Calculated properties

* CaZnMo2O8 (I-4): DFT (LDA) (remark: doubtful: it includes the strain energy of another functional's geometry) mixing energy relative to CaMoO4 and ZnMoO4 in the I41/a structure 26.95 meV atom⁻¹